Calculated properties

- clean hexagonal La2O3(0001), F atom (in F4S; bonded to S, and to La of the surface; F-S 1.58 Å, F-surface La 3.00 Å) of reacted SF6 (split into F4S (on La) and 2 × F (on La)), at a coverage of 0.83/nm²: r2SCAN ΔSCF on r2SCAN+rVV10 geometries (remark: not checked against measurements; other products may be lower) F 1s CLS in the initial-state approximation, relative to F bonded to S in isolated SF6 molecules 0.00 eV